Relaxed structures from a DFT study of interstitial O at the C core of the Frank partial of vacancy type in SiC (P63mc)

They can include metastable forms and reference structures, such as a clean host or a free molecule. Learned potentials proposed many of the starting structures, and made any amorphous part.

The host after the guest has left (360 C and 360 Si atoms), relaxed in r2SCAN:
720
Lattice="15.9459 -19.0004 0.0069 16.0182 19.0004 0.1043 0 0 12.3107" pbc="T T T"
C 17.71 -11.627 0.036
C 15.935 -9.071 0.033
C 14.201 -6.491 0.036
C 10.714 -3.716 0.03
Si 5.36 2.968 0.026
C 5.356 4.913 0.048
Si 21.258 -10.871 0.065
C 21.252 -8.986 0.062
Si 19.472 -8.427 0.055
Si 24.798 -8.039 0.069
C 19.483 -6.541 0.069
Si 15.986 -5.929 0.058
Si 21.238 -5.861 0.075
C 16.038 -4.059 0.086
C 21.257 -3.996 0.091
Si 17.8 -3.435 0.099
Si 12.554 -3.342 0.073
C 17.878 -1.563 0.135
C 12.69 -1.515 0.149
Si 16.138 -0.935 0.135
Si 21.362 -0.912 0.145
C 8.964 2.855 0.116
C 14.285 3.407 0.138
C 19.489 3.423 0.146
Si 10.717 3.736 0.133
Si 21.244 3.99 0.142
Si 16.024 4.055 0.136
C 10.678 5.597 0.109
Si 7.106 5.754 0.082
C 16.004 5.929 0.115
C 21.271 5.851 0.104
Si 12.449 6.37 0.11
Si 17.764 6.571 0.11
C 7.121 7.661 0.074
C 12.463 8.25 0.094
C 17.764 8.464 0.09
Si 10.655 8.679 0.086
Si 15.987 9.077 0.089
C 10.661 10.562 0.069
Si 10.973 -0.882 0.183
C 11.014 0.906 0.234
C 16.118 0.931 0.164
Si 14.376 1.547 0.164
Si 19.54 1.553 0.208
C 21.276 0.917 0.295
Si 9.189 1.003 0.313
Si 6.317 0.256 1.265
Si 7.973 -5.223 1.441
C 8 -3.312 1.36
Si 4.455 -2.299 1.445
C 4.469 -0.347 1.415
C 25.254 0.462 1.351
C 16.766 -16.747 1.514
C 13.225 -14.037 1.516
Si 15.022 -13.485 1.535
C 9.726 -11.102 1.518
Si 13.282 -10.824 1.541
C 7.943 -8.392 1.494
Si 11.516 -8.153 1.53
C 11.527 -6.273 1.535
C 6.167 -5.672 1.478
C 2.626 -2.897 1.465
Si 24.229 -1.103 1.541
Si 0.768 0.328 1.481
Si 27.178 0.531 1.493
C 6.327 2.302 1.53
Si 2.645 2.889 1.528
C 18.604 -14.189 1.559
Si 20.392 -13.498 1.591
C 15.036 -11.567 1.555
C 20.393 -11.572 1.599
Si 18.601 -10.986 1.58
C 18.597 -9.089 1.588
C 13.266 -8.933 1.551
C 23.924 -8.745 1.608
Si 16.829 -8.453 1.578
Si 22.119 -8.299 1.604
C 16.848 -6.565 1.595
C 22.12 -6.432 1.612
Si 18.613 -5.933 1.609
Si 13.346 -5.837 1.573
Si 23.867 -5.708 1.604
C 18.652 -4.061 1.632
C 13.409 -3.989 1.607
C 23.846 -3.888 1.6
Si 15.191 -3.419 1.628
Si 20.401 -3.402 1.637
Si 9.824 -3.022 1.571
Si 25.498 -2.975 1.596
C 29.107 -2.934 1.578
C 30.878 -0.305 1.572
C 27.357 2.521 1.576
Si 29.177 3.027 1.597
Si 8.027 3.301 1.641
Si 23.871 3.799 1.579
C 8.021 5.215 1.629
C 23.927 5.645 1.59
Si 25.748 6.001 1.606
Si 9.77 6.093 1.643
Si 20.41 6.509 1.64
C 9.793 7.979 1.628
Si 7.979 8.377 1.613
C 15.119 8.422 1.632
C 20.414 8.391 1.62
Si 23.99 8.719 1.606
Si 13.325 8.939 1.629
Si 18.652 9.078 1.624
C 13.318 10.84 1.61
C 18.64 10.978 1.609
Si 11.509 11.298 1.605
Si 22.202 11.416 1.602
Si 16.857 11.635 1.607
C 11.496 13.213 1.594
C 16.841 13.557 1.591
Si 13.216 14.088 1.588
Si 18.639 14.177 1.587
Si 14.967 16.756 1.574
C 15.289 -1.555 1.669
C 20.496 -1.542 1.675
Si 13.562 -0.919 1.681
Si 18.738 -0.935 1.677
C 13.564 0.923 1.71
C 18.697 0.929 1.732
Si 11.819 1.498 1.746
Si 16.96 1.563 1.702
C 11.669 3.315 1.678
C 16.891 3.439 1.677
C 22.087 3.36 1.686
Si 13.402 3.986 1.674
Si 18.637 4.056 1.679
C 13.365 5.838 1.652
C 18.636 5.932 1.652
Si 15.119 6.535 1.65
C 9.963 -1.194 1.759
Si 22.164 1.515 1.874
C 8.762 -0.097 1.991
C 7.297 -0.581 2.6
Si 24.473 1.276 2.835
Si 7.192 -2.524 2.875
C 14.03 -16.69 3.029
Si 8.85 -7.86 3.029
C 8.843 -5.966 2.994
Si 5.318 -4.946 3.015
C 5.353 -3.001 2.984
C 1.725 -0.32 3.007
Si 3.583 0.311 3.002
Si 15.861 -16.093 3.05
C 15.903 -14.168 3.073
Si 17.701 -13.548 3.094
Si 12.375 -13.298 3.056
C 17.71 -11.63 3.112
C 12.379 -11.386 3.075
Si 15.937 -10.966 3.098
Si 21.26 -10.874 3.138
Si 10.634 -10.574 3.06
C 15.936 -9.072 3.11
C 21.252 -8.988 3.138
C 10.602 -8.685 3.063
Si 14.18 -8.369 3.096
Si 19.473 -8.428 3.132
Si 24.798 -8.039 3.146
C 14.203 -6.492 3.111
C 19.483 -6.541 3.147
C 24.801 -6.168 3.142
Si 15.987 -5.93 3.134
Si 10.672 -5.585 3.071
Si 26.522 -5.268 3.139
C 10.73 -3.725 3.102
Si 12.567 -3.346 3.148
Si 22.993 -3.314 3.137
C 26.493 -3.338 3.133
Si 28.156 -2.333 3.111
C 23.157 -1.418 3.111
C 28.052 -0.27 3.056
Si 29.951 0.357 3.101
C 3.582 2.242 3.059
Si 5.401 2.904 3.092
C 24.691 3.093 3.098
Si 26.536 3.324 3.122
C 5.377 4.875 3.117
C 26.594 5.246 3.143
Si 23.069 6.327 3.139
C 23.072 8.2 3.143
C 10.662 10.562 3.146
C 21.303 10.847 3.143
C 15.973 10.983 3.15
Si 14.174 11.553 3.145
Si 19.538 11.589 3.144
C 14.148 13.495 3.129
C 19.531 13.51 3.128
Si 15.93 14.191 3.128
C 15.905 16.12 3.114
Si 17.732 16.755 3.113
Si 21.238 -5.861 3.153
C 16.04 -4.061 3.162
C 21.255 -3.996 3.169
Si 17.802 -3.436 3.175
C 17.886 -1.564 3.21
C 12.725 -1.521 3.22
Si 16.148 -0.936 3.209
Si 21.36 -0.912 3.222
C 16.137 0.929 3.237
Si 14.404 1.549 3.236
C 8.981 2.849 3.202
C 14.292 3.409 3.214
C 19.487 3.422 3.223
Si 10.73 3.739 3.213
Si 21.242 3.99 3.219
Si 16.029 4.057 3.213
C 10.682 5.6 3.187
Si 7.111 5.749 3.157
C 16.006 5.93 3.192
C 21.27 5.85 3.182
Si 12.453 6.372 3.188
Si 17.766 6.572 3.188
C 7.122 7.657 3.15
C 12.465 8.251 3.172
C 17.765 8.465 3.167
Si 10.656 8.68 3.164
Si 21.318 8.956 3.155
Si 15.989 9.079 3.167
Si 11.022 -0.88 3.252
C 11.057 0.911 3.312
Si 19.536 1.552 3.285
C 21.272 0.917 3.372
Si 9.237 1 3.422
C 8.032 -3.364 4.436
C 25.255 0.462 4.428
Si 7.989 -5.253 4.516
C 2.639 -2.895 4.547
Si 4.477 -2.304 4.531
C 4.535 -0.354 4.525
Si 6.42 0.22 4.471
Si 0.792 0.329 4.548
C 16.776 -16.747 4.584
C 18.609 -14.192 4.63
C 13.225 -14.037 4.593
Si 15.023 -13.485 4.611
C 15.037 -11.568 4.631
C 9.727 -11.103 4.595
Si 13.283 -10.824 4.618
C 13.268 -8.934 4.629
C 7.944 -8.397 4.569
Si 11.518 -8.157 4.607
C 11.532 -6.279 4.612
Si 13.349 -5.84 4.65
C 6.173 -5.677 4.559
Si 9.854 -3.037 4.641
Si 24.228 -1.102 4.618
C 30.891 -0.303 4.642
Si 27.179 0.531 4.569
C 6.36 2.287 4.643
Si 2.657 2.886 4.598
Si 14.972 16.758 4.65
Si 20.398 -13.504 4.655
C 20.395 -11.576 4.667
Si 18.602 -10.988 4.654
C 18.597 -9.089 4.665
C 23.924 -8.744 4.684
Si 16.829 -8.454 4.656
Si 22.118 -8.299 4.68
C 16.847 -6.565 4.673
C 22.119 -6.432 4.689
Si 18.612 -5.933 4.687
Si 23.867 -5.708 4.681
C 18.651 -4.061 4.711
C 13.416 -3.993 4.683
C 23.845 -3.887 4.677
Si 15.198 -3.421 4.705
Si 20.4 -3.402 4.715
Si 25.498 -2.975 4.673
C 29.11 -2.932 4.654
C 15.307 -1.559 4.745
C 27.357 2.521 4.652
Si 29.178 3.028 4.672
Si 8.04 3.313 4.721
Si 23.871 3.799 4.656
C 8.023 5.221 4.705
C 23.926 5.645 4.668
C 13.37 5.842 4.731
C 18.636 5.932 4.73
Si 25.748 6 4.684
Si 9.772 6.097 4.721
Si 15.123 6.537 4.728
Si 20.41 6.508 4.718
C 9.793 7.981 4.705
Si 7.979 8.378 4.689
C 15.121 8.423 4.71
C 20.414 8.39 4.698
Si 23.99 8.716 4.682
Si 13.327 8.941 4.706
Si 18.653 9.079 4.702
C 13.318 10.841 4.688
C 18.641 10.978 4.687
Si 11.51 11.298 4.683
Si 22.203 11.412 4.68
Si 16.858 11.636 4.685
C 11.497 13.214 4.671
C 16.845 13.56 4.669
Si 13.218 14.089 4.665
Si 18.644 14.179 4.665
C 20.495 -1.542 4.755
C 10.043 -1.21 4.812
Si 13.588 -0.922 4.755
Si 18.737 -0.936 4.758
C 13.608 0.921 4.778
C 18.696 0.928 4.813
Si 11.882 1.51 4.804
Si 16.959 1.561 4.785
C 11.683 3.322 4.757
C 16.89 3.438 4.757
C 22.086 3.36 4.763
Si 13.412 3.991 4.752
Si 18.636 4.055 4.758
Si 22.163 1.515 4.951
C 8.864 -0.146 5.069
C 7.52 -0.699 5.776
Si 24.472 1.275 5.912
Si 7.238 -2.605 5.951
C 14.031 -16.689 6.103
Si 15.863 -16.092 6.122
C 15.905 -14.167 6.147
Si 12.375 -13.299 6.133
Si 10.636 -10.577 6.138
C 10.606 -8.69 6.141
Si 8.855 -7.873 6.106
C 8.853 -5.987 6.071
Si 10.678 -5.593 6.149
Si 5.322 -4.948 6.097
C 5.372 -2.995 6.072
C 1.726 -0.315 6.082
C 28.053 -0.269 6.13
Si 3.587 0.324 6.091
C 3.58 2.253 6.135
Si 17.703 -13.547 6.167
C 17.712 -11.629 6.187
C 12.381 -11.387 6.153
Si 15.938 -10.966 6.175
Si 21.259 -10.873 6.211
C 15.936 -9.072 6.188
C 21.251 -8.987 6.214
Si 14.179 -8.369 6.175
Si 19.472 -8.427 6.209
Si 24.798 -8.038 6.223
C 14.202 -6.492 6.192
C 19.482 -6.541 6.225
C 24.8 -6.167 6.219
Si 15.986 -5.93 6.214
Si 21.237 -5.861 6.23
Si 26.521 -5.268 6.216
C 16.039 -4.06 6.244
C 21.255 -3.996 6.247
C 10.741 -3.735 6.179
Si 12.577 -3.351 6.225
Si 22.993 -3.314 6.215
C 26.493 -3.338 6.21
Si 28.156 -2.333 6.187
C 23.157 -1.418 6.189
Si 29.951 0.358 6.171
Si 5.389 2.936 6.175
C 24.691 3.093 6.175
Si 26.536 3.324 6.199
C 5.369 4.897 6.187
C 26.595 5.245 6.221
Si 7.108 5.757 6.232
Si 23.069 6.327 6.217
C 7.122 7.663 6.227
C 23.073 8.2 6.221
C 12.466 8.253 6.249
C 17.765 8.464 6.245
Si 10.657 8.681 6.242
Si 21.318 8.953 6.232
Si 15.989 9.079 6.245
C 10.662 10.563 6.224
C 21.303 10.843 6.221
C 15.974 10.983 6.227
Si 14.174 11.553 6.223
Si 19.539 11.589 6.222
C 14.148 13.496 6.207
C 19.534 13.511 6.207
Si 15.931 14.192 6.205
C 15.905 16.122 6.19
Si 17.733 16.76 6.188
Si 17.801 -3.436 6.255
C 17.884 -1.564 6.293
C 12.759 -1.53 6.295
Si 11.069 -0.883 6.312
Si 16.145 -0.937 6.295
Si 21.36 -0.912 6.301
C 11.151 0.912 6.349
C 16.131 0.928 6.326
Si 14.396 1.546 6.329
C 8.994 2.88 6.278
C 14.289 3.407 6.298
C 19.487 3.422 6.302
Si 10.741 3.753 6.292
Si 21.242 3.99 6.297
Si 16.027 4.055 6.294
C 10.686 5.607 6.266
C 16.006 5.929 6.271
C 21.27 5.85 6.26
Si 12.455 6.375 6.267
Si 17.766 6.571 6.266
Si 9.371 1.075 6.416
Si 19.536 1.551 6.365
C 21.272 0.917 6.451
C 7.508 -0.473 7.383
C 8.05 -3.425 7.502
C 25.255 0.462 7.505
C 6.174 -5.685 7.637
Si 7.999 -5.29 7.596
C 2.633 -2.888 7.622
Si 4.468 -2.273 7.61
Si 0.767 0.331 7.616
Si 27.18 0.531 7.645
C 16.767 -16.745 7.659
C 18.605 -14.184 7.706
C 13.226 -14.037 7.67
Si 15.024 -13.485 7.688
Si 20.389 -13.485 7.728
C 15.038 -11.568 7.709
C 20.392 -11.565 7.743
C 9.727 -11.104 7.674
Si 18.6 -10.983 7.731
Si 13.283 -10.825 7.696
C 18.595 -9.087 7.742
C 13.268 -8.934 7.707
Si 16.828 -8.452 7.734
C 7.946 -8.396 7.65
Si 11.517 -8.157 7.687
C 11.529 -6.278 7.696
Si 13.347 -5.839 7.732
Si 9.854 -3.035 7.704
C 29.107 -2.933 7.731
Si 24.229 -1.102 7.696
C 4.436 -0.315 7.663
C 30.878 -0.303 7.714
C 27.358 2.521 7.729
Si 2.646 2.894 7.673
Si 29.179 3.027 7.749
Si 23.871 3.799 7.734
C 23.927 5.645 7.746
C 11.495 13.214 7.748
C 16.844 13.56 7.747
Si 13.216 14.088 7.742
Si 18.642 14.183 7.742
Si 14.967 16.757 7.724
C 23.923 -8.742 7.762
Si 22.117 -8.299 7.757
C 16.846 -6.565 7.752
C 22.119 -6.432 7.767
Si 18.612 -5.933 7.766
Si 23.866 -5.708 7.758
C 18.651 -4.061 7.79
C 13.411 -3.991 7.77
C 23.845 -3.888 7.754
Si 15.193 -3.421 7.788
Si 20.4 -3.402 7.794
Si 25.498 -2.975 7.751
C 15.296 -1.557 7.834
C 20.495 -1.542 7.833
C 10.03 -1.198 7.837
Si 13.571 -0.923 7.847
Si 18.736 -0.936 7.838
C 6.279 2.428 7.754
Si 8.018 3.324 7.806
C 11.671 3.314 7.844
C 16.891 3.438 7.837
C 22.086 3.36 7.841
Si 13.404 3.985 7.835
Si 18.636 4.055 7.837
C 8.018 5.23 7.783
C 13.365 5.837 7.81
C 18.636 5.932 7.808
Si 25.748 6 7.762
Si 9.768 6.099 7.799
Si 15.12 6.535 7.807
Si 20.41 6.508 7.796
C 9.793 7.982 7.783
Si 7.978 8.38 7.767
C 15.12 8.422 7.787
C 20.414 8.39 7.776
Si 23.991 8.716 7.762
Si 13.325 8.94 7.785
Si 18.652 9.078 7.78
C 13.318 10.84 7.765
C 18.641 10.978 7.764
Si 11.509 11.298 7.76
Si 22.201 11.406 7.758
Si 16.858 11.636 7.763
C 8.866 -0.058 7.873
C 13.579 0.92 7.881
C 18.696 0.928 7.894
Si 11.838 1.497 7.91
Si 16.958 1.561 7.868
Si 22.164 1.515 8.029
Si 6.145 0.495 8.1
Si 7.191 -2.622 8.939
Si 24.474 1.275 8.99
C 5.343 -2.993 9.138
C 14.029 -16.69 9.182
Si 15.859 -16.092 9.201
C 15.904 -14.167 9.226
Si 17.701 -13.543 9.247
Si 12.376 -13.299 9.211
C 12.381 -11.387 9.231
Si 10.635 -10.576 9.216
C 10.603 -8.688 9.221
Si 8.852 -7.868 9.192
C 8.846 -5.977 9.164
Si 10.67 -5.584 9.23
Si 5.316 -4.956 9.171
C 1.652 -0.317 9.165
C 28.051 -0.27 9.208
Si 3.456 0.322 9.18
C 3.547 2.268 9.222
C 17.712 -11.626 9.266
Si 15.938 -10.965 9.253
Si 21.257 -10.87 9.293
C 15.935 -9.071 9.266
C 21.25 -8.985 9.293
Si 14.179 -8.368 9.253
Si 19.471 -8.426 9.287
Si 24.797 -8.038 9.301
C 14.201 -6.492 9.271
C 19.482 -6.54 9.302
C 24.8 -6.168 9.297
Si 15.985 -5.929 9.293
Si 21.237 -5.861 9.308
Si 26.521 -5.268 9.294
C 16.038 -4.06 9.323
C 21.256 -3.996 9.325
C 10.72 -3.719 9.262
Si 17.8 -3.436 9.334
Si 12.558 -3.344 9.307
Si 22.993 -3.314 9.292
C 26.492 -3.338 9.287
Si 28.155 -2.334 9.265
C 23.158 -1.418 9.266
Si 29.946 0.357 9.25
Si 5.343 3.034 9.271
C 24.692 3.093 9.253
Si 26.537 3.324 9.276
C 5.346 4.949 9.282
C 26.596 5.245 9.299
C 10.674 5.595 9.343
Si 7.105 5.766 9.314
C 16.004 5.929 9.349
C 21.27 5.851 9.338
Si 23.069 6.327 9.295
Si 12.447 6.368 9.344
Si 17.765 6.571 9.344
C 7.12 7.668 9.307
C 12.463 8.249 9.326
C 23.073 8.2 9.3
C 17.765 8.464 9.323
Si 10.655 8.681 9.32
Si 21.318 8.953 9.311
Si 15.988 9.078 9.322
C 10.661 10.563 9.302
C 21.302 10.844 9.3
C 15.973 10.982 9.304
Si 14.172 11.551 9.301
Si 19.537 11.587 9.3
C 14.145 13.493 9.284
C 19.529 13.51 9.283
Si 15.926 14.189 9.282
C 15.894 16.117 9.267
Si 17.713 16.755 9.264
C 17.88 -1.563 9.372
C 12.696 -1.518 9.38
Si 10.981 -0.888 9.404
Si 16.141 -0.936 9.376
Si 21.361 -0.912 9.379
C 10.985 0.9 9.443
C 16.126 0.93 9.407
Si 14.388 1.546 9.411
Si 19.538 1.552 9.443
C 8.949 2.842 9.35
C 14.288 3.406 9.377
C 19.488 3.422 9.38
Si 10.709 3.73 9.369
Si 21.243 3.99 9.375
Si 16.026 4.055 9.372
C 21.274 0.917 9.529
Si 9.134 0.96 9.48
Si 6.104 0.418 10.518
C 7.999 -3.327 10.586
C 25.256 0.462 10.583
C 16.757 -16.745 10.744
C 13.226 -14.037 10.748
C 7.943 -8.395 10.73
C 6.167 -5.676 10.713
Si 7.976 -5.24 10.673
C 2.616 -2.897 10.696
Si 4.437 -2.282 10.686
C 4.351 -0.333 10.706
Si 0.745 0.33 10.711
Si 27.179 0.531 10.724
C 18.599 -14.18 10.791
Si 15.023 -13.485 10.767
Si 20.38 -13.473 10.827
C 15.038 -11.567 10.787
C 20.389 -11.557 10.832
C 9.727 -11.103 10.752
Si 18.597 -10.98 10.813
Si 13.282 -10.824 10.774
C 18.594 -9.085 10.821
C 13.266 -8.933 10.785
C 23.923 -8.743 10.841
Si 16.827 -8.451 10.811
Si 22.117 -8.299 10.836
Si 11.516 -8.153 10.765
C 16.847 -6.564 10.829
C 22.119 -6.432 10.845
C 11.526 -6.272 10.773
Si 18.612 -5.933 10.843
Si 13.345 -5.836 10.809
Si 23.867 -5.708 10.836
C 13.405 -3.987 10.845
C 23.846 -3.888 10.832
Si 9.822 -3.024 10.797
Si 25.499 -2.976 10.829
C 29.104 -2.935 10.81
Si 24.23 -1.103 10.773
C 30.866 -0.305 10.801
C 6.267 2.397 10.804
C 27.358 2.52 10.808
Si 2.632 2.899 10.762
Si 29.178 3.027 10.828
Si 23.872 3.799 10.812
C 23.927 5.645 10.823
Si 25.748 6.001 10.84
Si 7.978 8.38 10.847
Si 23.99 8.717 10.841
C 13.317 10.839 10.843
C 18.64 10.978 10.842
Si 11.509 11.297 10.838
Si 22.202 11.411 10.836
Si 16.856 11.634 10.84
C 11.495 13.213 10.827
C 16.839 13.556 10.824
Si 13.215 14.087 10.82
Si 18.635 14.178 10.82
Si 14.962 16.755 10.805
C 18.652 -4.061 10.867
Si 15.188 -3.418 10.864
Si 20.4 -3.402 10.871
C 15.278 -1.554 10.907
C 20.495 -1.542 10.911
Si 13.548 -0.92 10.92
Si 18.737 -0.935 10.914
C 13.54 0.922 10.944
Si 16.958 1.563 10.943
Si 8.006 3.31 10.874
C 11.66 3.308 10.912
C 16.892 3.439 10.913
C 22.087 3.36 10.919
Si 13.395 3.981 10.908
Si 18.637 4.056 10.914
C 8.015 5.222 10.86
C 13.361 5.835 10.886
C 18.636 5.932 10.886
Si 9.765 6.094 10.876
Si 15.117 6.533 10.883
Si 20.41 6.508 10.874
C 9.792 7.98 10.861
C 15.118 8.42 10.865
C 20.413 8.39 10.854
Si 13.324 8.938 10.862
Si 18.652 9.078 10.858
C 9.942 -1.194 10.975
C 18.696 0.929 10.97
Si 11.785 1.489 10.972
Si 22.166 1.515 11.106
C 8.722 -0.083 11.155
C 7.247 -0.548 11.677
Si 7.164 -2.491 12.067
Si 24.474 1.275 12.067
C 8.836 -5.956 12.235
Si 5.313 -4.942 12.246
C 5.338 -2.993 12.21
C 1.668 -0.319 12.249
Si 3.492 0.319 12.248
C 14.027 -16.691 12.263
Si 15.857 -16.093 12.285
C 15.902 -14.167 12.307
Si 17.699 -13.544 12.33
Si 12.375 -13.298 12.289
C 12.379 -11.385 12.308
Si 15.937 -10.965 12.332
Si 10.633 -10.573 12.293
C 10.6 -8.682 12.297
Si 14.179 -8.367 12.33
Si 8.847 -7.856 12.266
Si 10.666 -5.579 12.307
Si 28.154 -2.334 12.344
C 23.158 -1.418 12.343
C 28.049 -0.271 12.29
Si 29.944 0.356 12.335
C 3.55 2.257 12.298
C 24.691 3.093 12.331
C 15.894 16.117 12.346
Si 17.714 16.755 12.345
C 24.8 -6.168 12.375
Si 26.521 -5.268 12.372
Si 22.994 -3.314 12.37
C 26.492 -3.339 12.366
Si 26.537 3.324 12.355
C 26.595 5.245 12.376
Si 23.069 6.327 12.373
C 23.072 8.2 12.377
Si 21.318 8.955 12.389
C 21.302 10.847 12.377
C 15.972 10.981 12.382
Si 14.172 11.551 12.378
Si 19.537 11.589 12.377
C 14.145 13.493 12.362
C 19.528 13.511 12.36
Si 15.925 14.188 12.361
